1. aqueous cleavage of the Si-N bond of SiCl(OH)2-NHSiH3 (a cluster model of nitride with leftover Cl) by HF with HCl, 3 additional explicit water molecules, 1 M preassociated etchant, associative pathway: PBE0-D3(BJ)/SMD//B3LYP-D4 (remark: this method missed its lab check; ωB97M-V's Si-N barriers are far below those from measured etch rates) Gibbs energy of activation at 25 °C taken as the largest increase from the reactants or any preceding minimum 43.8 kJ mol⁻¹, decadic logarithm of the Eyring–Polanyi rate per bond in s⁻¹ at 25 °C with the pre-formed etchant complex at 1 mol dm⁻³ 5.1
2. amorphous SiO2 with 4.1 OH per nm², band of the symmetric C-H stretch of CH3 bonded to N (2 modes per cell) at the reacting site before the step O-H* + (O)2Hf(C5H5)(NMe2)* → (O)3Hf(C5H5)* + HNMe2 (earlier: HfCp(NMe2)3 binds at O-H and loses NMe2 as HNMe2, then the grafted group loses NMe2 as HNMe2 to another O-H), 1.5 nm² cell: r²SCAN+rVV10 (remark: such values missed their lab check in r2SCAN+rVV10; one small patch, and a learned potential made the glass) intensity-weighted average harmonic wavenumber 2955 cm^-1, band position with Morse anharmonic correction 2823 cm^-1, ν̃_harm with H replaced by ²H 2122 cm^-1
3. isolated slab with 3 metal-atom layers built from bulk ferroelectric Pca21 Hf0.5Zr0.5O2 in the (100) orientation, Ps along c, interleaved Hf and Zr atomic layers, nothing adsorbed: HSE06 on r²SCAN+rVV10 geometries (remark: not checked against measurements; it may have no barrier to the lower form; only metastable) E_surf (mean of both faces) 1.84 J m⁻², total energy relative to the bulk m-phase (P21/c) 1041.7 meV per cation, vacuum level difference between the polar faces (positive minus negative) -0.14 eV
4. m-ZrO2, niobium–hydrogen complex (Nb(Zr)–H(i)), charge +1, spin 1/2, about C1 symmetry, nucleus: Zr with 7 O at 2.05 to 2.28 Å, 3.43 Å from the atom with the most spin: HSE (remark: hardly checked against measurements for such a metal; the isotropic part is numerically unsure by about 3 MHz; the isotropic part lacks core polarization) A(⁹¹Zr) principal value (smallest in magnitude) -4.67 MHz, intermediate-magnitude principal value of the ⁹¹Zr hyperfine tensor -5.20 MHz, ⁹¹Zr principal hyperfine coupling constant of largest magnitude -6.04 MHz
5. interstitially incorporated Ag in amorphous La2Si2O7, +2 charge state, Fermi level at the middle of the gap, averaged over supercells using the most stable site in each: r²SCAN (remark: not checked against measurements; a learned potential made the glass; the glass settled further in some cells) dissolution energy relative to bulk Ag 3.01 eV, solution energy relative to a free Ag atom 0.13 eV
6. indium phosphide InP, manganese atom occupying an indium lattice site, charge -1, spin 5/2, about Td symmetry, nucleus: P with 4 In at 2.56 Å, 10.55 Å from the atom with the most spin, mean of 12 alike: PBEsol on HSE06 geometries net spin within the atom's Voronoi cell 0.002 electrons
7. α-quartz GeO2 [P3121], P on Ge's site, net spin 1 μB at charge 0 and 0 μB at charge -1: HSE (remark: one charge is never the lowest (negative U); such energies were too low in their lab check) Eem^vert (e⁻ capture, initial q = 0) 0.08 eV, Franck-Condon photoionization energy for electron release from charge -1 2.59 eV, vertical emission energy for radiative hole capture at charge state -1 2.99 eV, optical ionization energy (vertical) for hole detrapping from charge 0 5.50 eV
8. C [Fd-3m], B on C's site next to Be on C's site, charge -1: r²SCAN (remark: such values missed their lab check; one k-point can split like atoms by about 0.3 eV) mean C 1s BE shift vs. defect-free bulk in the initial-state approximation (3 atoms 2.0 Å from the defect centre, lower-valued of 2 groups at this distance) -2.90 eV, initial-state C 1s core-level binding energy shift relative to the pristine crystal, averaged over 3 atoms at 2.0 Å from the defect center (higher value of 2 inequivalent site types at that distance) -1.64 eV, mean C 1s BE shift vs. defect-free bulk in the initial-state approximation (2 atoms 2.7 Å from the defect centre, lower-valued of 2 groups at this distance) -1.05 eV, initial-state C 1s core-level binding energy shift relative to the pristine crystal, averaged over 2 atoms at 2.7 Å from the defect center (higher value of 2 inequivalent site types at that distance) -0.85 eV, initial-state chemical shift of the C 1s binding energy with respect to the defect-free host, averaged over 3 atoms located 3.1 Å from the center of the defect -0.70 eV, initial-state chemical shift of the C 1s binding energy with respect to the defect-free host, averaged over 3 atoms located 3.2 Å from the center of the defect -0.42 eV
9. gallium nitride GaN, mercury atom occupying a gallium lattice site, charge state +1, S = 1, approximately Cs symmetry: r²SCAN on HSE06 geometries sum of Ga atomic spin populations -0.04 electrons, sum of Hg atomic spin populations 0.14 electrons, sum of N atomic spin populations 1.90 electrons
10. hafnium oxide HfO2 [Pca2_1], silicon–oxygen complex (Si(Hf)–O(i)), charge -2, at a 3-fold site of O, C1 symmetry, local vibrational mode: the 2nd highest of 3 found about its light atoms, mostly of atoms other than the defect's Si and O: r²SCAN (remark: its lab check passed, but had no case like this; may lie within the host's longitudinal optical band) ²⁸Si→³⁰Si isotope shift of the harmonic frequency for the defect's Si atom -1.1 cm^-1, isotopic shift in harmonic frequency when the defect's ¹⁶O is replaced by ¹⁸O -2.5 cm^-1
11. amorphous 1:1:2 indium-gallium-zinc oxide, Zn atom (bonded to 5 O; 2.93 Å from the defect) at an O vacancy holding one H (charge -1; as H on metal; the missing O was bonded to 1 In, 1 Ga and 2 Zn; nearest metals In at 1.6 Å, Ga at 1.6 Å, Zn at 2.5 Å, Ga at 2.9 Å and Zn at 2.9 Å): LAK on r²SCAN geometries (remark: such values missed their lab check; a learned potential made the glass; metals trap two of the electrons, and in HSE06 such forms are almost never as stable as charge +1) C_Q(⁶⁷Zn) 15.3 MHz
12. clean Cu2O(111), etch step *Cu + *OH + HBr(g) → *Cu-Br + H2O(g) (HBr turning OH into H2O; once the site has reacted with 1 HBr), computational cell spanning 1.24 nm² in the surface plane: r²SCAN+rVV10 (remark: the saddle covers only a later part of the step; the surface is metastable, as it has a lower form) theoretical electronic band gap of the thin slab in the transition structure, with surface states included 0.88 eV